Calculated properties

InGaZnO4 (No. 10), Ga_Zn-O_i associate, Ga and Zn ordered in rows, charge -1, on the O site with 2 Ga at 1.89 to 1.90 Å and 2 Zn at 1.99 to 2.34 Å, atom: Ga with 6 O at 1.82 to 2.30 Å, part of the defect
functional: HSE06 ΔSCF on r²SCAN geometries
remark: such values missed their lab check, which had only other elements
Ga 2p BE shift vs. pristine crystal: -1.16 eV

H at an interstitial site in amorphous In-Ga-Zn oxide (In:Ga:Zn = 1:1:4 at. ratio), mean over sites
functional: DD-PBE0 + transition-state theory with r²SCAN prefactors
remark: a learned potential made the glass; not checked against measurements; only 11 of 24 sites gave a value; in r2SCAN it would probably ionise first at some sites; a larger cell would probably lower r2SCAN's barrier at most sites
log10 of the hop rate (s⁻¹) for the lowest-barrier jump of metal-bound H to form a hydroxyl, charge state -1, 100 °C: -1.9
log10 of the hop rate (s⁻¹) for the lowest-barrier jump of metal-bound H to form a hydroxyl, charge state -1, 250 °C: 2.5
log10 of the hop rate (s⁻¹) for the lowest-barrier jump of metal-bound H to form a hydroxyl, charge state -1, 400 °C: 4.9

L12 Pt3Zn (No. 221), r2SCAN structure
functional: r²SCAN + Boltzmann transport with a constant mean free path
remark: this method missed its lab check
295 K ordinary Hall coeff. (low field, − for electrons, + for holes): 0.614 ×10⁻¹⁰ m³/C

Sc2Ir5SiB2 (No. 127), r2SCAN structure
functional: r²SCAN with spin–orbit coupling + Boltzmann transport with a constant mean free path
remark: not checked against measurements
relative resistivity change in a transverse magnetic field (orbital effect, averaged over three axes, B times mean free path of 100 T nm): 3.3 %
relative resistivity change in a transverse magnetic field (orbital effect, averaged over three axes, B times mean free path of 1000 T nm): 75 %
orbital magnetoresistance with field parallel to current (average of three axes, B times mean free path = 100 T nm): 1.1 %
orbital magnetoresistance with field parallel to current (average of three axes, B times mean free path = 1000 T nm): 16 %

CH2CHCH(ads) → CH2CHC(ads) + H(ads) on the Ir(111) surface
functional: harmonic transition-state theory on optB88-vdW//rev-vdW-DF2
remark: the same calculation in rev-vdW-DF2 missed its lab check on barriers
log10 of the forward rate coefficient in s⁻¹ at 200 °C: 10.0
log10 of the forward rate coefficient in s⁻¹ at 300 °C: 10.6
log10 of the forward rate coefficient in s⁻¹ at 400 °C: 11.0
base-10 logarithm of the per-site reverse rate constant in s⁻¹ at 300 °C and unit coverages: 8.3

thermal ALD of Ru on Ru(0001) from Ru(dmpd)2, then O2, then H2, doses: 10 Pa for 2 s then 100 Pa for 10 s then 100 Pa for 10 s, with 5 s purges, dmpd: 2,4-dimethylpentadienyl
functional: a mean-field microkinetic model on rev-vdW-DF2 (worse than guessing on published processes)
remark: this model missed its lab check; the model has no sink for the precursor's carbon, so any that stays limits growth; no sign that the precursor is stable; rests on which adsorbates are assumed to crowd each other; the precursor may go on decomposing, so the real window may end far lower; the film may be impure
atomic layer deposition window, upper temperature (scanned 50–400 °C): 400 °C

NiAl (No. 221), step along [010] on the Al-ended (100) surface, unreconstructed, one layer high, from the vicinal (301) surface with terraces 8.6 Å wide, second lowest-energy edge termination in PBEsol at midway chemical potentials, whose least coordinated atom is Al with 6 neighbours, with 0.5 more Al atoms per period than the crystal and its terraces would have
functional: GGA-PBEsol
excess broken bonds over the flat terrace per repeat unit of the step edge (bond length ≤ 2.98 Å): 6
step-edge repeat length: 2.86 angstrom
step height: 2.86 angstrom

an O vacancy near the interface of amorphous Al2O3 on β-Ga2O3(-201), 1.9 Å into the amorphous Al2O3 from interface 2, at a site bonded to 3 Al
functional: TASK
remark: one site in one model; one charge is only metastable; a lower structure may be missing; the same calculation in HSE06 missed its lab check
Fermi-level position of the +2/+1 charge-state crossover above the β-Ga2O3 VBM: 4.91 eV
Fermi-level position of the +2/0 charge-state crossover above the β-Ga2O3 VBM: 4.27 eV

the gas-phase dissociative electron attachment e⁻ + InOCl → InO + Cl⁻
functional: CCSD(T)//ωB97X-D3(BJ)
remark: not checked against measurements
thermodynamic energy threshold E_thr at 0 K: -0.22 eV

HfZrO4 (Pc), Au on Hf's site, polar orthorhombic phase, Hf and Zr in alternate (001) planes, charge -1, atom: Hf with 8 O at 2.03 to 2.48 Å, 4.8 Å from the defect
functional: PBEsol ΔSCF on r²SCAN geometries
remark: such values missed their lab check, which had only other elements; the frozen core may make Hf's shifts 10 to 20% too large
Hf 4f BE shift vs. pristine crystal: -0.14 eV

gaseous MoCp2Cl2
functional: ωB97M-V//PBE0-D3(BJ)
ground-state multiplicity: 1

dipolar dissociation (DD) channel e⁻ + MnI(CO) → I⁻ + [Mn(CO)]⁺ + e⁻ (gas phase)
functional: r²SCAN-D4//ωB97X-D3(BJ)
remark: not checked against measurements
thermodynamic energy threshold E_thr at 0 K: 7.18 eV

SiO2 on Si(001) under 1.5% biaxial compression, O atom (bonded to 2 Si at 1.63 to 1.69 Å with an angle of 117°; 3.3 Å from the defect's centre; 0.5 Å into the Si from the interface) at a Si dangling bond (backed by three Si, a model of the Pb1 centre) (charge 0; spin moment 1 μB; 1.0 Å into the Si from the interface) in a stack
functional: PBEsol ΔSCF on HSE06 geometries
remark: atoms' shifts narrowly missed their lab check; one small model of the interface; includes this model's interface dipole
initial-state component of the O 1s binding-energy shift, referenced to the average peak position inside the pristine a-SiO2: -0.11 eV
screening contribution to the O 1s binding-energy shift with respect to the average inside the a-SiO2 without the defect: -1.52 eV

phosphorus on the Ru sublattice at the Σ3 (111)[1-10] symmetric tilt grain boundary in RuAl with the CsCl structure, 1.62 solute atoms per nm²
functional: LAK + Landauer transport
remark: the same calculation in r2SCAN missed its lab check on pure metals' clean boundaries; may not be converged
solute-induced increase in specific grain boundary resistance: 0.47 fΩ m²
specific resistance: 1.99 fΩ m²
R̄: 73.4 %
conductance per area from the Landauer formula: 0.3683 ×10¹⁵ S/m²

gas-phase dissociative ionization e⁻ + 1,3-C4H6 → C2H3⁺ + C2H3 + 2 e⁻, parent molecule: 1,3-butadiene
functional: r²SCAN-D4//ωB97X-D3(BJ)
thermodynamic energy threshold E_thr at 0 K: 13.38 eV

monoclinic (P21/c) Hf0.5Zr0.5O2 with Ge on 3.12% of the cation sites, stress-free, one quasi-random Zr16Hf15GeO64 cell
functional: HSE
remark: not checked against measurements
computed electronic band gap (counting any defect levels): 5.32 eV